Computed values

Ru2CoNiSi8 (C2/m, no. 12) was studied in DFT (PBE), where its mean interatomic distance between ruthenium and its 8 nearest neighbouring atoms equals 2.486 Å.